At the r²SCAN, at 300 K with vibrations level, GaVO4 (C2/m) shows an equilibrium volume at 300 K (r2SCAN + phonons) of 11.49 A^3/atom.

According to r²SCAN, at 300 K with vibrations, Ga3Cu2RbO6 (#166) has an equilibrium volume at 300 K (r2SCAN + phonons) of 11.78 A^3/atom.